First-principles data

Ti3Se4 (C2/m), (110) surface, 16.6 Å film
functional: HSE06
remark: doubtful: it includes the strain energy of another functional's geometry
γ_surf: 0.65 J m⁻²

ScHfTe4 (P2/m), Nb-for-Hf substitution (NbHf), 1 in every 4 substituted
functional: r2SCAN+D3(BJ)
density of states N(E) averaged over approximately E_F ± 0.4 eV: 0.326 states/eV per atom

MgNiSi (P4/nmm), (100) surface, 7.7 Å film
functional: r2SCAN
average nearest-neighbor distance ⟨d_NN⟩: 2.375 Å
z_max − z_min of the slab's atomic positions: 6.057 Å
minimum nearest-neighbour distance: 2.217 Å

Hf8AlGa3N4 (R-3m)
functional: PET-OMat-S (machine-learned potential)
G_VRH: 76.51 GPa
isotropic Young's modulus in the Voigt–Reuss–Hill (VRH) scheme: 195.9 GPa
c11: 267.3 GPa
c12: 80.73 GPa
c13: 95.36 GPa
c33: 258.0 GPa

MgV4GaC2 (P-6m2), (11-20) face, 7.3 Å thick layer
functional: r2SCAN
average nearest-neighbor distance ⟨d_NN⟩: 2.163 Å
z_max − z_min of the slab's atomic positions: 6.158 Å
minimum nearest-neighbour distance: 1.893 Å

Cd4HgS4Te (Imm2), (100) surface, 6.4 Å film
functional: PBEsol
VBM depth below vacuum: 5.17 eV

Hf4Ir3RhAs4 (P-43m)
functional: LAK
alloy formation enthalpy from the F-43m parent compounds HfRhAs and HfIrAs: 0.356 meV/atom

Pt4AuCu (P4/mmm), neutral vacancy on the Au sublattice (VAu), 24 atoms per supercell, pure elements as reference
functional: MS-B86bl
remark: doubtful: it includes the strain energy of another functional's geometry
defect formation enthalpy ΔH_f: 1.02 eV